compound & symmetry & case & theory & work function [eV] \\
\hline
AgGa3 & No. 221 & (111)-oriented surface & r²SCAN+rVV10 & 4.28 \\
Ca4YO5 & No. 87 & (310)-oriented surface & r2SCAN & 3.13 \\
Mo4RuSi3 & No. 140 & (112)-oriented surface & r2SCAN & 4.11 \\
Li5Ga2Al2 & No. 164 & (0001)-oriented surface & PBEsol & 2.95 \\
TaZn3 & No. 221 & (221)-oriented surface & r2SCAN & 4.25 \\
Rh2Te & No. 139 & (111)-oriented surface & r2SCAN & 4.62 \\
VWMo & No. 156 & (11-20)-oriented surface & r2SCAN & 4.69 \\
Sn4S5 & No. 87 & (001)-oriented surface & r²SCAN+rVV10 & 4.67 \\
MnNiSn & No. 216 & (110)-oriented surface & r2SCAN & 4.34 \\
MoTc4Si3 & No. 140 & (211)-oriented surface & r2SCAN & 4.63 \\
TiAl7 & No. 123 & (113)-oriented surface & r2SCAN & 4.26 \\
HfTe3 & No. 11 & (10-3)-oriented surface & r²SCAN+rVV10 & 4.93 \\
TiTaRe2 & No. 123 & (221)-oriented surface & r2SCAN & 4.22 \\
Na2Sr2N & No. 164 & (0001)-oriented surface & r2SCAN & 3.37 \\
Pd3PtAl4 & No. 139 & (101)-oriented surface & r2SCAN & 4.54 \\
Zn4In2Te5 & I41/amd & (001) surface & r²SCAN+rVV10 & 3.15 \\
Sc2B2Se & No. 187 & (0001)-oriented surface & r2SCAN & 5.34 \\
TiNbRu2 & No. 65 & (131)-oriented surface & r2SCAN & 3.82 \\
LaScSb2 & No. 166 & (10-14)-oriented surface & r2SCAN & 4.02 \\
Zr5Mo & No. 12 & (101)-oriented surface & r2SCAN & 3.34 \\
BaCaAg4 & No. 191 & (11-24)-oriented surface & r2SCAN & 2.87 \\
Na3W2O7 & No. 136 & (001)-oriented surface & r²SCAN+rVV10 & 2.32 \\
Ir3Ge & No. 140 & (112)-oriented surface & r2SCAN & 5.04 \\
FeNiSi4 & I41/amd & (112) surface, no spin & r2SCAN & 5.12 \\